{"compound": "RhCl(PF3)2(ads) → Rh(PF3)2(ads) + Cl(ads) on Rh(211) at a Si precoverage of 4.5 nm⁻²", "system": "simulation cell of 1.78 nm² in the surface plane", "method": "harmonic transition-state theory on rev-vdW-DF2", "remark": "this method missed its lab check on clean surfaces' barriers; the barrier may be far too high, as the path may not begin at the reactant's lowest pose; the barrier may be far too high, as the top wasn't joined to the reactant; no saddle, as the path falls straight to the products; may be too fast, as any rise to the separated fragments isn't counted", "log10 of the reaction probability per collision from the gas (300 °C)": 0.0}
{"compound": "elementary step MoO2Br2* → MoOBr2* + O* on O-covered Mo(321) with 10.8 preadsorbed O atoms per nm²", "system": "simulation cell of 1.11 nm² in the surface plane", "method": "harmonic transition-state theory on RPBE//rev-vdW-DF2", "remark": "the barrier may be too high, as the path starts above the reactants' lowest state; the saddle has no imaginary mode on a rigid slab; the surface itself rearranges; the layer rearranges into a higher form than its reference, and a lower one may exist; may be too fast, as any rise to the separated fragments isn't counted", "log10 of the reaction probability per collision from the gas (300 °C, if the layer doesn't block it)": -5.6}
{"compound": "splitting of surface-bound SiHCl3 into adsorbed SiCl3 and one hydrogen adatom on the silicon-terminated (112) face of tetragonal MoSi2 precovered with 5.6 iodine atoms per square nanometer", "system": "simulation cell of 1.24 nm² in the surface plane", "method": "harmonic transition-state theory on r²SCAN+rVV10//rev-vdW-DF2", "remark": "the same calculation in rev-vdW-DF2 missed its lab check on clean surfaces' barriers; the barrier may be too high, as the path starts above the reactants' lowest state; the surface itself rearranges; the layer rearranges into a higher form than its reference, and a lower one may exist; the search may have missed a lower arrangement of the layer; may be too fast, as any rise to the separated fragments isn't counted", "log10 of the reaction probability per collision from the gas (300 °C, if the layer doesn't block it)": -19.9}
{"compound": "the reaction SiH3N(CH3)2* → N(CH3)2* + SiH3* on Si-terminated Mo3Si(110) precovered with 3.7 PF3 per nm²", "system": "1.35 nm² cell", "method": "harmonic transition-state theory on RPBE//rev-vdW-DF2", "remark": "may be too fast, as any rise to the separated fragments isn't counted", "log10 of the reaction probability per collision from the gas (300 °C, if the layer doesn't block it)": -22.0}